Calculated properties

With r2SCAN+rVV10, we obtain for bis(ethylcyclopentadienyl)ruthenium adsorbed on a full inhibitor layer of diethyl sulfide (bound by Et2S → C2H5S* + C2H5*; 2.2 per nm²) on clean TiN(100) surface (1.78 nm² supercell) a shortest distance from the molecule's H to the surface's Ti of 2.46 Å, a height of the precursor's Ru above the undisturbed layer's top heavy atom of 2.1 Å and a net Bader charge of the adsorbed molecule of -0.01 e.